compound, symmetry, theory, exciton Bohr radius (Wannier-Mott model) [Å], excitonic binding energy EB from the Mott–Wannier model [eV]
Sr2Mg7As6, R-3, the Wannier-Mott model (on r²SCAN's masses and permittivity), 39.9, 0.023
Ba2Sn2Se3S, Pm, the Wannier-Mott model (on r²SCAN's masses and permittivity), 22.8, 0.038
NaZnAs, Pnma, the Wannier-Mott model (on r²SCAN's masses and permittivity), 70.5, 0.010
SrSnSe2, #15, the Wannier-Mott model (on r²SCAN's masses and permittivity), 31.9, 0.025
Ag4SbSe4Br, #82, the Wannier-Mott model (on r²SCAN's masses and permittivity), 43.6, 0.018
Cu2Ga2Se3S, #6, the Wannier-Mott model (on r²SCAN's masses and permittivity), 58.1, 0.014
ZnGa2AsP2H3Se, P21, the Wannier-Mott model (on r²SCAN's masses and permittivity), 28.3, 0.039
Zn4Se2I3Br, #5, the Wannier-Mott model (on r²SCAN's masses and permittivity), 15.6, 0.096
kesterite-type Cu2ZnSnS4, -, the Wannier-Mott model (on r²SCAN's masses and permittivity), 60.4, 0.013
RbNaTe, P4/nmm, the Wannier-Mott model (on r²SCAN's masses and permittivity), 11.0, 0.167
Li3N, P6/mmm, the Wannier-Mott model (on r²SCAN's masses and permittivity), 11.0, 0.128
MgMo3SeS3, #2, the Wannier-Mott model (on r²SCAN's masses and permittivity), 7.4, 0.092
hexagonal GaP, -, the Wannier-Mott model (on r²SCAN's masses and permittivity), 43.1, 0.018
Ca3YBC5, #6, the Wannier-Mott model (on r²SCAN's masses and permittivity), 12.5, 0.068
KLiTe, #62, the Wannier-Mott model (on r²SCAN's masses and permittivity), 7.8, 0.207
Pb3SI3Br, #11, the Wannier-Mott model (on r²SCAN's masses and permittivity), 11.4, 0.091
Hg2BrF3, #8, the Wannier-Mott model (on r²SCAN's masses and permittivity), 3.9, 0.520
Zn2NCl, #122, the Wannier-Mott model (on r²SCAN's masses and permittivity), 13.9, 0.113
K2MgSnTe4, #121, the Wannier-Mott model (on r²SCAN's masses and permittivity), 12.6, 0.091
Ge2SeBr2, #166, the Wannier-Mott model (on r²SCAN's masses and permittivity), 29.5, 0.025
LiGe2S, #164, the Wannier-Mott model (on r²SCAN's masses and permittivity), 248.0, 0.003
W2TcAsSe5, Cm, the Wannier-Mott model (on r²SCAN's masses and permittivity), 8.5, 0.063
Hg2GeTe4, #82, the Wannier-Mott model (on r²SCAN's masses and permittivity), 160.0, 0.003
KCu3Te2, #12, the Wannier-Mott model (on r²SCAN's masses and permittivity), 35.5, 0.024